DFT results

According to PBE, the GeHfSi3Ti (1 0 0) surface (space group C2, monoclinic) (4.3 Å film) (remark: doubtful: it includes the strain energy of another functional's geometry) has a surface energy σ of 1.4 J m-2.

According to PBE, ordered Sn0.5Si0.5O2 (space group C2, monoclinic) has a theoretical electronic band gap of 2.8 eV.